DFT results

With DFT (PBE), we obtain for MnFeCoNi [P2/m] a mean density of states in a window of roughly ±0.2 eV centred on EF of 1.540 states/eV per atom, an average Fermi velocity of 2.150 10⁵ m/s, a DOS spin polarization near EF of 9.12 % and a largest on-site spin moment of 2.092 μ_B.
Calculations on CsH [Pm-3m] with DFT (PBEsol) yield a bulk modulus B0 of 15 GPa. Measurements on it find a bulk modulus of 14.2 GPa (8-coordinate, high-pressure phase).
With revTPSS, we obtain for NiAgIn2 [P2/m] a calculated band gap Eg of 0.00 eV.
With rSCAN, we obtain for HgRuP2 [R3m] a calculated band gap Eg of 0.00 eV.
Calculations on ScGa2AlO6 [R3] with DFT (PBEsol) yield a V/N of 9.8 A^3/atom.
With DFT (PBEsol), we obtain for ordered Ga0.5Al0.5 [C2/m] (remark: doubtful: the k-mesh, or the interpolation on it, may be too coarse) a mean density of states in a window of roughly ±0.2 eV centred on EF of 0.387 states/eV per atom.
Calculations on TaNb2WC4 [R3m] with PW91 yield a mean density of states in a window of roughly ±0.2 eV centred on EF of 0.357 states/eV per atom.
Calculations on ScTaC2 [R-3m] (+1.6% biaxial strain in the (0001) plane) with PET-OMAD-S (machine-learned potential) yield an energy relative to the unstrained structure of 8.537 meV atom⁻¹ and a mean in-plane stress (negative in compression) of 7.302 GPa.
With DFT-LDA, we obtain for InVP2Br2 [P-6m2] (on the lattice of InVP2I2) a mean density of states in a window of roughly ±0.2 eV centred on EF of 0.728 states/eV per atom.
With DFT (PBE), we obtain for BiFe2AlO6 [R3] (-2.4% isotropic strain within the (0001) plane) a net magnetization of 0.00 μB per atom.
Calculations on ordered In0.5Al0.5N [R3m] (external pressure of 1.5 GPa) with DFT (PBEsol) yield a calculated band gap Eg of 0.83 eV. When In0.5Al0.5N (alloy, wurtzite, P63mc) is measured, the optical gap is 2.56 eV (film, sputtered on sapphire, degenerate n-type 10^20-10^21 cm-3, Burstein-Moss shifted).
Calculations on ordered Ta0.5Nb0.5Al3 [C2/m] (external pressure of 8 GPa) with rSCAN yield a mean density of states in a window of roughly ±0.2 eV centred on EF of 0.109 states/eV per atom.
With DFT (PBEsol), we obtain for a sheet of Ti4SeS7 (-0.75% uniaxial strain along a shortest lattice vector) (remark: doubtful: the cells may differ in a second way, such as a distortion that only some of them made, so their differences needn't come from the stated change) an avg. NN distance rNN of 2.386 Å, a shortest Se nearest-neighbour distance of 2.503 Å, a longest Se bond length in the first coordination shell of 2.570 Å and an in-plane transverse strain of 0.172 %.
Calculations on ordered AlP0.75As0.25 [Pm] (+0.75% isotropic strain within the (100) plane) with PET-OMAD-S+D3(BJ) (machine-learned potential) yield an energy relative to the unstrained structure of 1.094 meV atom⁻¹ and a mean in-plane stress (negative in compression) of 1.133 GPa.
Calculations on cubic perovskite KMgF3 [Pm-3m] (+0.5% biaxial strain in the (110) plane) with DFT (PBE) yield an εs of 7.0. When unstrained KMgF3 (Pm-3m) is measured, the static permittivity is 5.98.
With DFT (PBE), we obtain for a freestanding sheet of VReS4 (uniaxial Δa/a0 = +4.5%, with a the shortest lattice vector) an electron affinity χ of 4.81 eV.